Calculated properties

* Ni-doped m-ZrO2 (P21/c), 6.25 cat% Ni, with 3.12% compensating O vacancies, zero external stress, random alloy modelled by one Zr30Ni2O62 SQS: HSE06 on r2SCAN+rVV10 geometries (remark: not checked against measurements) relative energy with respect to the ferroelectric Pca2_1 phase -66.6 meV per formula unit
* antipolar orthorhombic (Pbca) ZrO2 doped with 18.8 cat.% Ce, zero external stress, random alloy modelled by one Zr26Ce6O64 SQS: r2SCAN+rVV10 (remark: not checked against measurements) relative energy with respect to the ferroelectric Pca2_1 phase -1.0 meV per formula unit
* antipolar orthorhombic Pbca ZrO2 with an uncompensated oxygen-vacancy concentration of 3.12% of O sites, relaxed lattice, Zr32O62 simulation cell: PBEsol (remark: not checked against measurements) relative energy with respect to the ferroelectric Pca2_1 phase -14.0 meV per formula unit
* antipolar orthorhombic (Pbca) HfO2 doped with 6.25 cat.% Si, zero external stress, random alloy modelled by one Hf30Si2O64 SQS: PBEsol (remark: not checked against measurements) relative energy with respect to the ferroelectric Pca2_1 phase 14.4 meV per formula unit
* P42/nmc tetragonal Hf0.5Zr0.5O2, Gd on 6.25% of cation sites, compensating O vacancies on 1.56% of O sites, zero external stress, random alloy modelled by one Hf15Zr15Gd2O63 SQS: HSE06 on r2SCAN+rVV10 geometries (remark: the same calculation in r2SCAN+rVV10 missed its lab check) relative energy with respect to the ferroelectric Pca2_1 phase 18.6 meV per formula unit
* Hf0.5Zr0.5O2 in the non-polar Pbcn phase with W substituting on 6.25% of cation sites and cation vacancies on 3.12% of cation sites compensating the charge, zero external stress, random alloy modelled by one Zr15Hf14W2O64 SQS: r2SCAN (remark: not checked against measurements) relative energy with respect to the ferroelectric Pca2_1 phase 35.5 meV per formula unit
* Ce:HfO2 (monoclinic P21/c, 12.5% cation substitution, dopants clustered on adjacent sites), relaxed lattice, Hf28Ce4O64 simulation cell: r2SCAN+rVV10 (remark: not checked against measurements) relative energy with respect to the ferroelectric Pca2_1 phase -13.5 meV per formula unit
* monoclinic (P21/c) HfO2 where Ta occupies 3.12% of the cation sites and N occupies 1.56% of the anion sites, zero external stress, random alloy modelled by one Hf31TaO63N SQS: r2SCAN (remark: not checked against measurements) relative energy with respect to the ferroelectric Pca2_1 phase -65.6 meV per formula unit
* Ce:ZrO2 (monoclinic P21/c, 12.5% cation substitution, dopants clustered on adjacent sites), relaxed lattice, Zr28Ce4O64 simulation cell: r2SCAN+rVV10 (remark: not checked against measurements) relative energy with respect to the ferroelectric Pca2_1 phase -7.5 meV per formula unit
* antipolar orthorhombic (Pbca) ZrO2 doped with 3.12 cat.% C, zero external stress, random alloy modelled by one Zr31CO64 SQS: HSE06 on r2SCAN+rVV10 geometries (remark: not checked against measurements) relative energy with respect to the ferroelectric Pca2_1 phase -4.4 meV per formula unit
* gallium and niobium co-doped ZrO2, monoclinic P21/c polymorph, 6.25% and 6.25% of cation sites respectively, zero external stress, random alloy modelled by one Zr28Ga2Nb2O64 SQS: PBEsol (remark: not checked against measurements) relative energy with respect to the ferroelectric Pca2_1 phase -47.4 meV per formula unit
* Lu-doped m-HfO2 (P21/c), 12.5 cat% Lu, with 3.12% compensating O vacancies, zero external stress, random alloy modelled by one Hf28Lu4O62 SQS: r2SCAN (remark: not checked against measurements) relative energy with respect to the ferroelectric Pca2_1 phase -43.6 meV per formula unit
* antipolar orthorhombic (Pbca) ZrO2 doped with 6.25 cat.% Si, zero external stress, random alloy modelled by one Zr30Si2O64 SQS: r2SCAN (remark: not checked against measurements) relative energy with respect to the ferroelectric Pca2_1 phase 32.4 meV per formula unit
* monoclinic (P21/c) HfO2 with Sn on 18.8% of the cation sites, stress-free, one quasi-random Hf26Sn6O64 cell: r2SCAN+rVV10 (remark: not checked against measurements) relative energy with respect to the ferroelectric Pca2_1 phase -31.0 meV per formula unit
* antipolar orthorhombic (Pbca) HfO2 with Si on 6.25% of the cation sites, with the dopants filling adjacent cation planes in turn, normal to the polar phase's c axis, relaxed lattice, Hf30Si2O64 simulation cell: PBEsol (remark: not checked against measurements) relative energy with respect to the ferroelectric Pca2_1 phase 14.6 meV per formula unit
* antipolar orthorhombic HfO2 (space group Pbca) in which lanthanum and gadolinium substitute for 6.25% and 6.25% of the cations, respectively, and 3.12% of the oxygen sites are left empty to compensate, zero external stress, random alloy modelled by one Hf28La2Gd2O62 SQS: r2SCAN+rVV10 (remark: not checked against measurements) relative energy with respect to the ferroelectric Pca2_1 phase -5.0 meV per formula unit